DFT results

r2SCAN+SOC gives the (010) surface of YPt2In [P21/m] (8.7 Å film) a DOS within ~0.2 eV of E_F of 0.448 states/eV per atom.
r2SCAN+rVV10 predicts that the (010) surface of CaH2PbO2Br2 [Cm] (5.8 Å film) has an E_vac − E_CBM of 3.09 eV.
GGA-PBEsol gives a (100) thin film of VRh2 (about 10 Å thick, with Pt for the outermost Rh) a DOS within ~0.2 eV of E_F of 1.049 states/eV per atom.
HSE12 gives the (11-20) surface of HfTi3C2N2 [#160] (6.1 Å film) a DOS within ~0.2 eV of E_F of 0.328 states/eV per atom.
HSE gives the Cd_Ga defect (site 2 of 2) in InGa3As2Sb2 [#5] (1 in 12) a substitutional energy of 1.02 eV.
LDA predicts that the neutral V_Ag defect in YAg4Al8 [#12] (26-atom cell) has a DOS within ~0.4 eV of E_F of 0.322 states/eV per atom.
MS-B86bl gives the C_Si defect in Zr2MoSi2 [#127] (1 in 12) a DOS within ~0.4 eV of E_F of 0.376 states/eV per atom.
r²SCAN gives the (11-20) surface of Ti2PdN [#166] (8.8 Å film) a surface energy γ of 2.12 J/m2.
r²SCAN predicts that the (001) surface of orthorhombic perovskite BaHfS3 (10.4 Å film) (remark: doubtful: the cells may differ in a second way, such as a distortion that only some of them made, so their differences needn't come from the stated change) has an E_vac − E_CBM of 4.60 eV.
r2SCAN+D3(BJ) predicts that the (110) surface of MgHgTe2 [#122] (13.7 Å film) has an ionization potential (IP) of 5.60 eV.
PET-OMAD-S+D3(BJ) (machine-learned potential) gives a two-dimensional crystal of Cu2SnBr6 [#148] (3 layers) a cleavage energy E_cl of 0.41 J/m2.
r²SCAN gives the (100) surface of Ca2Ir2In [P4/mbm] (10.3 Å film) a DOS within ~0.2 eV of E_F of 0.459 states/eV per atom.
r²SCAN predicts that ScCoGe [#189] has a V/N of 15.1 Å^3/atom.
GGA-PBEsol predicts that MgZnPb4Sn2Se4S4 [#6] has a V/N of 24.5 Å^3/atom.
r²SCAN gives MnFe3Pt4Ni8 [Pmm2] a formation energy of -0.25 eV atom⁻¹.
SOGGA gives NbV5Ni2 [P-4m2] a V/N of 12.8 Å^3/atom.
GGA-PBEsol gives the (010) surface of YIrGe [#62] (4.3 Å film) a workfunction of 3.34 eV.
HLE17 predicts that a two-dimensional crystal of Ta2WMoO11 [#160] (1 layer) has a computed direct gap E_g,dir of 2.919 eV.
r²SCAN gives the neutral Te_Sc defect in ScTeS [#63] (36-atom cell, from the pure elements) a formation enthalpy of 5.24 eV.
r²SCAN gives the Re_Ti defect in rock-salt TiC [#225] (6.25% Re) a DOS within ~0.4 eV of E_F of 0.254 states/eV per atom.
HSE predicts that the (110) surface of Pt3Cu2 [#83] (8.6 Å film) has a workfunction of 4.88 eV.
TASK gives VMoPt14 [#123] a DOS within ~0.4 eV of E_F of 0.944 states/eV per atom, a spin polarization ratio near the Fermi energy of 18.00 % and a maximum atom-resolved spin moment of 1.869 μB.
r²SCAN predicts that Rb5H3Cl2 [#12] (remark: doubtful) has a direction-averaged hole mass m_h (harmonic mean) of 3.483 mₑ.
r²SCAN predicts that the (101) surface of NbPt3Al2 [#123] (13.7 Å film) has a mean NN distance of 2.613 Å, a slab thickness d between the centres of the outermost atoms of 13.14 Å and a closest atom–atom distance of 2.531 Å.
vdW-DF3-opt2 predicts that Mg2ZrAgAuGa2 [#10] (remark: doubtful: it includes the strain energy of another functional's geometry) has a mixing energy relative to Mg2ZrAu2Ga2 and Mg2ZrAg2Ga2 in the R-3m structure of 1.609 meV/atom.
GGA-PBEsol gives Fe substituting for Co (next to 2 Ag, 8 Co and 2 Cu) in Co6AgCu [C2/m] (1 in 24) a substitutional energy of -0.11 eV.
GGA-PBEsol predicts that Ti4NbN4 [#87] has a formation energy of -1.72 eV atom⁻¹.
HSE gives LuInO3 [#62] a computed direct gap E_g,dir of 4.096 eV.
HSE predicts that the (010) surface of Ga5PAs3Sb [#8] (4.0 Å film) has an E_vac − E_CBM of 3.44 eV.
HSE gives the (111) surface of MnSb2 [Pa-3] (11.2 Å film) a maximum atom-resolved spin moment of 4.075 μB.
r2SCAN+SOC gives the Pb_In defect in HgInCl [#139] (1 in 10) a DOS within ~0.4 eV of E_F of 0.181 states/eV per atom.
r²SCAN gives Ge substituting for Al in Ba2ZnAl [R3m] (1 in 7) an a of 4.537 Å, a cell parameter along the c axis of 27.48 Å, an average distance from the dopant site to its 3 nearest neighbors of 2.630 Å and a volumetric strain based on volume per atom of -0.833 %.